DFT results

We ran optB88-vdW//rev-vdW-DF2 on Al(N(CH3)2)Cl2* → AlCl2* + N(CH3)2* on IrAl(110) (mixed Al/Ir termination) (remark: this method puts whole depositions too far uphill) and found that its ΔE of reaction with adsorbates at infinite separation is 0.47 eV.

When the reaction butanal → C4H7O* + H* (as an enolate) on amorphous WO3 surface bearing 4.1 OH groups per square nanometer, a model of the native oxide on W metal (in-plane cell area 1.46 nm²) is calculated with r2SCAN+rVV10 (remark: not checked against measurements; one patch of a glass that a learned potential made), the ΔE_r for forming the adsorbed products from the non-interacting reactants is -0.30 eV.